Relaxed structures from a DFT study of Bi on Ge's site at the perfect screw dislocation in Ge (Fd-3m)

They can include metastable forms and reference structures, such as a clean host or a free molecule. Learned potentials proposed many of the starting structures, and made any amorphous part.

The defect in the dipole's cell (BiGe575, charge -1), relaxed in r2SCAN:
576
Lattice="21.2816 -19.7002 2.0054 20.7081 19.7002 -2.014 0 0 16.0607" pbc="T T T"
Ge 30.15 10.289 -0.956
Ge 13.864 6.895 -0.66
Ge 27.805 7.042 -0.705
Ge 13.87 9.353 -0.728
Ge 27.824 9.494 -0.729
Ge 16.189 10.19 -0.582
Ge 16.192 12.647 -0.561
Ge 25.484 13.594 -0.593
Ge 18.549 6.127 -0.481
Ge 25.497 6.192 -0.522
Ge 20.86 6.976 -0.459
Ge 20.854 9.435 -0.513
Ge 23.168 10.285 -0.548
Ge 23.167 12.745 -0.512
Ge 18.502 13.498 -0.482
Ge 25.496 3.734 -0.387
Ge 18.484 15.956 -0.363
Ge 23.2 2.881 -0.296
Ge 18.582 3.671 -0.328
Ge 20.789 16.813 -0.333
Ge 20.73 19.268 -0.096
Ge 16.448 0.372 -0.024
Ge 40.83 0.391 -0.043
Ge 14.193 -0.485 0.07
Ge 5.845 0.48 0.071
Ge 36.18 3.588 0.056
Bi 32.261 3.829 0.132
Ge 5.718 2.925 0.341
Ge 25.737 -3.681 0.411
Ge 14.119 -2.945 0.387
Ge 30.06 0.481 0.368
Ge 28.052 -2.846 0.568
Ge 8.047 3.67 0.595
Ge 11.838 -3.871 0.672
Ge 8.049 6.149 0.715
Ge 11.82 -6.289 0.76
Ge 30.455 -6.974 0.865
Ge 10.358 9.415 0.998
Ge 9.459 -6.957 1.101
Ge 10.364 6.951 1.076
Ge 31.262 7.185 1.082
Ge 31.303 9.598 1.061
Ge 32.769 -6.166 1.212
Ge 12.694 10.19 1.228
Ge 32.757 -3.681 1.311
Ge 28.942 6.31 1.311
Ge 26.663 10.304 1.326
Ge 7.068 -2.766 1.438
Ge 12.757 2.787 1.398
Ge 15.05 6.096 1.399
Ge 17.365 9.387 1.44
Ge 24.341 9.473 1.446
Ge 26.669 12.77 1.366
Ge 15.004 13.492 1.413
Ge 35.083 -2.916 1.526
Ge 28.737 3.886 1.486
Ge 17.37 6.93 1.5
Ge 24.339 7.014 1.495
Ge 19.679 10.235 1.492
Ge 19.674 12.693 1.519
Ge 21.985 13.541 1.518
Ge 4.757 -3.639 1.562
Ge 15.071 3.634 1.565
Ge 22.029 6.161 1.561
Ge 21.961 15.998 1.644
Ge 10.766 -0.567 1.674
Ge 19.752 2.846 1.716
Ge 26.529 2.908 1.686
Ge 22.051 3.701 1.705
Ge 34.977 -0.443 1.763
Ge 26.612 0.439 1.936
Ge 37.311 0.354 1.896
Ge 17.54 -0.46 2.045
Ge 24.359 -0.417 2.015
Ge 2.302 0.433 1.96
Ge 12.981 0.367 1.987
Ge 19.84 0.394 1.995
Ge 6.983 -0.333 2.101
Ge 20.082 -16.854 2.223
Ge 37.176 2.8 2.169
Ge 22.376 -15.991 2.263
Ge 22.225 -3.714 2.306
Ge 17.596 -2.916 2.281
Ge 22.331 -13.534 2.411
Ge 19.949 -7.015 2.437
Ge 22.263 -6.17 2.448
Ge 15.29 -3.757 2.395
Ge 24.528 -2.863 2.352
Ge 4.556 3.74 2.359
Ge 15.333 -13.653 2.534
Ge 17.658 -12.791 2.455
Ge 24.642 -12.688 2.493
Ge 17.643 -10.324 2.52
Ge 24.634 -10.229 2.533
Ge 19.962 -9.476 2.472
Ge 15.303 -6.211 2.533
Ge 26.952 -6.927 2.616
Ge 10.628 -2.889 2.619
Ge 26.95 -9.384 2.674
Ge 29.298 -3.659 2.699
Ge 9.21 3.013 2.725
Ge 12.971 -9.473 2.758
Ge 12.987 -7.027 2.757
Ge 29.29 -6.129 2.815
Ge 32.232 3.94 2.929
Ge 9.11 0.605 3.032
Ge 30.065 0.624 3.01
Ge 32.463 6.348 3.018
Ge 30.13 10.357 3.125
Ge 33.976 -7.053 3.216
Ge 8.29 -6.109 3.186
Ge 11.549 6.107 3.152
Ge 8.315 -3.639 3.292
Ge 11.554 3.64 3.311
Ge 13.864 9.392 3.288
Ge 27.816 9.515 3.331
Ge 31.606 -2.895 3.354
Ge 29.999 3.042 3.376
Ge 13.871 6.926 3.36
Ge 27.8 7.057 3.372
Ge 16.188 10.209 3.42
Ge 16.181 12.669 3.43
Ge 25.481 13.581 3.413
Ge 36.271 -3.739 3.534
Ge 18.544 6.115 3.533
Ge 25.488 6.209 3.514
Ge 20.853 9.428 3.5
Ge 23.167 10.276 3.468
Ge 23.166 12.734 3.5
Ge 18.497 13.509 3.525
Ge 3.555 -2.841 3.626
Ge 16.265 2.811 3.634
Ge 20.855 6.969 3.556
Ge 18.48 15.969 3.641
Ge 38.586 -2.917 3.654
Ge 18.575 3.658 3.689
Ge 25.443 3.754 3.687
Ge 20.785 16.82 3.677
Ge 23.17 2.884 3.764
Ge 38.538 -0.458 3.867
Ge 27.936 -0.349 3.89
Ge 33.931 0.396 3.91
Ge 40.84 0.395 3.937
Ge 20.712 19.274 3.933
Ge 3.396 -0.397 3.956
Ge 20.995 -0.434 4.036
Ge 16.309 0.364 4
Ge 23.274 0.428 4.012
Ge 5.649 0.463 4.049
Ge 13.992 -0.5 4.12
Ge 23.54 -16.814 4.241
Ge 18.812 -16.038 4.218
Ge 18.759 -3.741 4.305
Ge 21.062 -2.888 4.283
Ge 31.741 -0.571 4.309
Ge 36.04 3.652 4.295
Ge 18.832 -13.583 4.437
Ge 21.15 -12.732 4.427
Ge 18.786 -6.199 4.439
Ge 25.736 -3.648 4.423
Ge 14.119 -2.943 4.404
Ge 5.729 2.924 4.354
Ge 25.812 -13.504 4.503
Ge 21.137 -10.271 4.48
Ge 16.476 -9.497 4.548
Ge 23.456 -9.426 4.525
Ge 16.472 -7.037 4.524
Ge 23.449 -6.964 4.48
Ge 33.717 2.82 4.497
Ge 14.143 -12.79 4.629
Ge 25.768 -6.115 4.578
Ge 28.05 -2.78 4.556
Ge 8 3.86 4.648
Ge 28.132 -12.687 4.679
Ge 14.157 -10.33 4.697
Ge 28.13 -10.231 4.696
Ge 11.784 -3.676 4.653
Ge 8.006 6.278 4.744
Ge 11.775 -6.152 4.77
Ge 30.463 -6.991 4.885
Ge 30.459 -9.45 4.957
Ge 10.364 9.422 5.015
Ge 10.361 6.965 5.084
Ge 31.292 7.078 5.076
Ge 31.325 9.518 5.068
Ge 9.443 -6.899 5.165
Ge 32.818 -6.297 5.212
Ge 32.828 -3.875 5.29
Ge 28.996 6.193 5.334
Ge 12.693 10.203 5.272
Ge 7.078 -2.809 5.422
Ge 12.771 2.747 5.442
Ge 15.049 6.082 5.41
Ge 17.366 9.386 5.441
Ge 26.639 10.333 5.356
Ge 26.648 12.787 5.397
Ge 15.019 13.471 5.431
Ge 35.105 -2.929 5.548
Ge 28.937 3.716 5.495
Ge 17.368 6.926 5.51
Ge 24.329 7.019 5.525
Ge 24.33 9.478 5.473
Ge 19.681 10.236 5.502
Ge 19.677 12.696 5.523
Ge 21.992 13.546 5.526
Ge 4.763 -3.66 5.564
Ge 15.081 3.615 5.585
Ge 22.02 6.167 5.583
Ge 21.972 16.006 5.648
Ge 9.085 0.555 5.674
Ge 19.733 2.849 5.745
Ge 26.636 2.923 5.682
Ge 22.027 3.71 5.746
Ge 35.182 -0.454 5.824
Ge 37.449 0.369 5.933
Ge 26.81 0.474 5.923
Ge 17.533 -0.465 6.013
Ge 6.869 -0.381 5.965
Ge 24.498 -0.398 6.025
Ge 2.303 0.431 6.018
Ge 19.815 0.394 5.988
Ge 20.016 -16.851 6.195
Ge 22.334 -16 6.248
Ge 12.87 0.326 6.155
Ge 37.262 2.814 6.237
Ge 22.241 -3.698 6.324
Ge 17.585 -2.919 6.289
Ge 22.328 -13.542 6.42
Ge 15.283 -3.769 6.416
Ge 24.551 -2.846 6.377
Ge 4.549 3.739 6.351
Ge 17.656 -12.763 6.472
Ge 24.642 -12.696 6.506
Ge 17.647 -10.303 6.539
Ge 24.631 -10.238 6.545
Ge 19.965 -9.462 6.49
Ge 19.957 -7.003 6.455
Ge 15.302 -6.224 6.54
Ge 22.273 -6.157 6.465
Ge 15.334 -13.596 6.582
Ge 26.95 -6.955 6.623
Ge 9.215 2.884 6.589
Ge 12.971 -9.488 6.74
Ge 26.956 -9.421 6.68
Ge 12.977 -7.029 6.72
Ge 29.273 -3.67 6.677
Ge 32.492 3.647 6.748
Ge 29.275 -6.137 6.82
Ge 10.627 -3.014 6.787
Ge 31.731 -0.618 6.949
Ge 32.521 6.124 6.927
Ge 10.734 -0.605 7.065
Ge 30.152 10.294 7.129
Ge 8.262 -6.091 7.239
Ge 31.624 -3.034 7.224
Ge 11.529 6.098 7.159
Ge 33.977 -7.04 7.281
Ge 11.516 3.629 7.291
Ge 27.811 7.051 7.34
Ge 13.872 9.352 7.297
Ge 27.822 9.501 7.317
Ge 8.272 -3.63 7.355
Ge 13.865 6.895 7.368
Ge 16.193 10.183 7.429
Ge 16.2 12.636 7.436
Ge 25.479 13.599 7.447
Ge 36.296 -3.774 7.535
Ge 30.187 2.894 7.451
Ge 25.505 6.2 7.523
Ge 20.85 9.44 7.521
Ge 23.164 10.29 7.491
Ge 23.161 12.75 7.523
Ge 18.507 13.494 7.537
Ge 3.575 -2.844 7.629
Ge 18.547 6.132 7.553
Ge 20.858 6.981 7.579
Ge 18.496 15.951 7.65
Ge 38.598 -2.924 7.673
Ge 16.274 2.82 7.664
Ge 18.573 3.675 7.716
Ge 25.514 3.744 7.693
Ge 20.799 16.811 7.686
Ge 33.88 0.318 7.813
Ge 23.214 2.887 7.766
Ge 38.563 -0.471 7.919
Ge 20.749 19.266 7.916
Ge 3.538 -0.394 7.973
Ge 20.977 -0.43 8.026
Ge 27.846 -0.395 8.037
Ge 16.448 0.372 8.01
Ge 23.276 0.429 7.982
Ge 40.842 0.394 7.972
Ge 14.193 -0.486 8.104
Ge 5.851 0.476 8.095
Ge 23.527 -16.81 8.232
Ge 18.868 -16.027 8.251
Ge 18.755 -3.734 8.318
Ge 21.059 -2.884 8.295
Ge 30.064 0.552 8.325
Ge 36.09 3.617 8.333
Ge 18.841 -13.572 8.447
Ge 21.155 -12.726 8.437
Ge 25.75 -3.666 8.439
Ge 14.119 -2.946 8.42
Ge 5.728 2.923 8.354
Ge 25.814 -13.505 8.523
Ge 21.142 -10.268 8.493
Ge 23.459 -9.425 8.537
Ge 16.465 -7.039 8.543
Ge 23.451 -6.966 8.495
Ge 18.78 -6.194 8.454
Ge 14.145 -12.777 8.649
Ge 16.473 -9.498 8.568
Ge 25.771 -6.129 8.589
Ge 28.069 -2.821 8.59
Ge 33.783 2.733 8.583
Ge 8.053 3.667 8.616
Ge 28.126 -12.668 8.744
Ge 14.145 -10.309 8.717
Ge 28.126 -10.215 8.74
Ge 11.838 -3.872 8.706
Ge 8.05 6.145 8.742
Ge 11.822 -6.291 8.797
Ge 30.461 -6.982 8.893
Ge 30.463 -9.446 8.973
Ge 31.359 6.945 9.032
Ge 10.358 9.408 9.027
Ge 10.364 6.945 9.104
Ge 31.364 9.419 9.055
Ge 9.462 -6.953 9.168
Ge 32.779 -6.186 9.242
Ge 32.791 -3.71 9.34
Ge 28.996 6.278 9.321
Ge 12.694 10.179 9.259
Ge 12.752 2.785 9.429
Ge 29.022 3.861 9.436
Ge 15.046 6.097 9.429
Ge 26.664 10.301 9.368
Ge 26.668 12.768 9.406
Ge 15.031 13.421 9.431
Ge 7.064 -2.765 9.481
Ge 17.364 6.936 9.53
Ge 24.344 7.017 9.534
Ge 17.359 9.395 9.468
Ge 24.34 9.476 9.484
Ge 19.673 10.239 9.523
Ge 19.668 12.696 9.549
Ge 4.751 -3.635 9.597
Ge 35.139 -2.998 9.553
Ge 15.062 3.636 9.598
Ge 22.033 6.164 9.597
Ge 21.978 13.546 9.55
Ge 10.763 -0.567 9.709
Ge 26.729 2.914 9.68
Ge 21.955 16.002 9.676
Ge 35.062 -0.561 9.782
Ge 19.755 2.849 9.756
Ge 22.058 3.704 9.752
Ge 37.363 0.346 9.929
Ge 24.38 -0.403 10.045
Ge 2.317 0.433 9.978
Ge 12.979 0.366 10.02
Ge 19.84 0.395 10.03
Ge 26.642 0.449 9.967
Ge 17.54 -0.462 10.078
Ge 6.979 -0.332 10.135
Ge 20.091 -16.848 10.2
Ge 37.394 2.806 10.199
Ge 22.383 -15.986 10.257
Ge 22.236 -3.706 10.335
Ge 17.594 -2.919 10.313
Ge 22.331 -13.53 10.433
Ge 15.288 -3.766 10.427
Ge 24.541 -2.852 10.381
Ge 4.573 3.742 10.368
Ge 17.662 -12.773 10.489
Ge 24.642 -12.686 10.519
Ge 19.967 -9.467 10.503
Ge 19.955 -7.008 10.467
Ge 22.269 -6.162 10.478
Ge 15.343 -13.618 10.588
Ge 17.65 -10.313 10.555
Ge 24.636 -10.227 10.559
Ge 26.957 -6.925 10.643
Ge 15.301 -6.223 10.564
Ge 26.952 -9.383 10.701
Ge 29.317 -3.662 10.718
Ge 10.625 -2.89 10.653
Ge 12.984 -9.502 10.785
Ge 12.987 -7.051 10.787
Ge 29.297 -6.132 10.839
Ge 9.202 3.013 10.755
Ge 32.621 3.596 10.878
Ge 30.102 0.583 10.965
Ge 32.576 6.075 10.965
Ge 9.106 0.605 11.067
Ge 30.177 10.248 11.118
Ge 33.981 -7.07 11.25
Ge 8.291 -6.114 11.237
Ge 11.545 6.105 11.184
Ge 8.313 -3.641 11.337
Ge 11.547 3.638 11.341
Ge 13.861 9.389 11.324
Ge 31.635 -2.917 11.369
Ge 30.25 2.976 11.358
Ge 13.867 6.923 11.393
Ge 27.839 7.019 11.385
Ge 27.839 9.481 11.352
Ge 25.475 13.584 11.445
Ge 36.329 -3.843 11.535
Ge 25.518 6.197 11.535
Ge 20.847 9.432 11.531
Ge 16.187 10.2 11.462
Ge 23.161 10.28 11.499
Ge 16.184 12.656 11.48
Ge 23.16 12.739 11.533
Ge 18.538 6.122 11.564
Ge 20.851 6.973 11.585
Ge 18.496 13.502 11.563
Ge 38.615 -2.944 11.677
Ge 3.549 -2.837 11.66
Ge 16.257 2.81 11.663
Ge 18.564 3.662 11.717
Ge 25.551 3.74 11.674
Ge 18.481 15.959 11.683
Ge 20.783 16.817 11.718
Ge 23.242 2.885 11.776
Ge 38.592 -0.487 11.882
Ge 27.976 -0.36 11.908
Ge 34.083 0.227 11.903
Ge 3.391 -0.392 11.989
Ge 16.305 0.361 12.03
Ge 23.291 0.43 12.043
Ge 40.885 0.383 11.958
Ge 20.715 19.271 11.977
Ge 21.006 -0.43 12.065
Ge 5.645 0.467 12.082
Ge 23.566 -16.812 12.235
Ge 18.963 -16.028 12.24
Ge 13.989 -0.505 12.151
Ge 18.764 -3.739 12.335
Ge 21.069 -2.885 12.312
Ge 31.805 -0.579 12.257
Ge 36.314 3.632 12.258
Ge 25.746 -3.647 12.45
Ge 14.116 -2.95 12.433
Ge 5.718 2.927 12.385
Ge 18.854 -13.574 12.463
Ge 25.815 -13.504 12.527
Ge 21.165 -12.722 12.457
Ge 21.147 -10.263 12.51
Ge 23.455 -6.959 12.509
Ge 18.79 -6.197 12.469
Ge 34.139 2.606 12.539
Ge 16.484 -9.498 12.585
Ge 23.464 -9.42 12.554
Ge 16.476 -7.039 12.556
Ge 25.774 -6.114 12.606
Ge 28.065 -2.789 12.575
Ge 14.176 -12.794 12.662
Ge 28.133 -12.689 12.706
Ge 14.168 -10.338 12.737
Ge 28.129 -10.234 12.724
Ge 11.782 -3.69 12.681
Ge 7.992 3.859 12.68
Ge 11.778 -6.169 12.793
Ge 8.003 6.278 12.776
Ge 30.46 -7.002 12.913
Ge 30.457 -9.458 12.986
Ge 10.36 9.421 13.048
Ge 31.351 6.901 13.05
Ge 10.358 6.963 13.116
Ge 31.362 9.396 13.074
Ge 9.467 -6.976 13.175
Ge 32.813 -6.316 13.244
Ge 32.828 -3.899 13.321
Ge 12.689 10.2 13.308
Ge 15.046 6.081 13.442
Ge 29.021 6.154 13.364
Ge 26.647 10.32 13.367
Ge 26.653 12.775 13.415
Ge 35.166 -3.11 13.543
Ge 7.072 -2.802 13.456
Ge 12.764 2.746 13.473
Ge 29.06 3.679 13.463
Ge 17.364 6.928 13.546
Ge 24.335 7.012 13.537
Ge 17.361 9.389 13.486
Ge 24.334 9.472 13.492
Ge 19.677 10.236 13.537
Ge 15.017 13.452 13.493
Ge 4.758 -3.656 13.598
Ge 15.074 3.614 13.615
Ge 22.024 6.165 13.603
Ge 19.674 12.696 13.564
Ge 21.988 13.547 13.562
Ge 9.08 0.556 13.709
Ge 26.717 2.902 13.694
Ge 22.043 3.707 13.742
Ge 21.967 16.007 13.689
Ge 35.3 -0.705 13.775
Ge 19.743 2.848 13.755
Ge 37.496 0.329 13.933
Ge 17.534 -0.466 14.04
Ge 6.862 -0.375 14
Ge 19.816 0.393 14.013
Ge 26.845 0.453 13.95
Ge 24.517 -0.399 14.054
Ge 2.303 0.432 14.058
Ge 20.15 -16.86 14.2
Ge 12.867 0.324 14.183
Ge 37.523 2.803 14.186
Ge 22.424 -15.997 14.265
Ge 17.585 -2.921 14.317
Ge 22.344 -13.54 14.448
Ge 15.283 -3.772 14.444
Ge 22.246 -3.697 14.352
Ge 24.558 -2.848 14.405
Ge 4.551 3.741 14.397
Ge 17.678 -12.762 14.51
Ge 24.653 -12.691 14.535
Ge 19.975 -9.458 14.522
Ge 19.962 -7 14.485
Ge 22.278 -6.156 14.495
Ge 15.368 -13.622 14.604
Ge 17.659 -10.302 14.574
Ge 24.636 -10.235 14.575
Ge 15.3 -6.229 14.57
Ge 9.205 2.885 14.626
Ge 26.96 -9.421 14.71
Ge 12.973 -7.037 14.75
Ge 26.949 -6.956 14.653
Ge 29.265 -3.674 14.705
Ge 12.972 -9.498 14.763
Ge 29.273 -6.14 14.848
Ge 10.628 -3.017 14.811
Ge 31.709 -0.607 14.897
Ge 10.732 -0.609 15.093
Ge 34.216 2.471 15.065
Ge 32.501 6.354 15.139
Ge 8.268 -6.11 15.232
Ge 31.609 -3.019 15.237
Ge 11.527 6.099 15.192
Ge 33.97 -7.043 15.32
Ge 11.511 3.63 15.323
Ge 8.276 -3.644 15.368
Ge 36.291 -3.798 15.61
Ge 33.958 0.122 15.63
Ge 38.591 -2.935 15.716
Ge 3.571 -2.841 15.665
Ge 16.279 2.819 15.687
Ge 29.832 2.816 15.658
Ge 38.551 -0.48 15.959
Ge 3.532 -0.393 16.015
Ge 23.276 0.423 16.004
Ge 20.976 -0.433 16.051
Ge 27.838 -0.43 16.085
Ge 19.055 -16.026 16.248
Ge 23.533 -16.811 16.289
Ge 18.755 -3.733 16.346
Ge 21.06 -2.886 16.322
Ge 18.87 -13.579 16.475
Ge 21.173 -12.721 16.469
Ge 21.15 -10.267 16.524
Ge 23.448 -6.971 16.526
Ge 18.783 -6.192 16.483
Ge 25.815 -13.503 16.557
Ge 16.48 -9.489 16.6
Ge 23.463 -9.426 16.569
Ge 16.468 -7.032 16.573
Ge 25.766 -6.138 16.62
Ge 14.164 -12.754 16.683
Ge 14.146 -10.285 16.747
Ge 28.127 -12.666 16.777
Ge 28.125 -10.213 16.773
Ge 30.461 -9.439 17.006
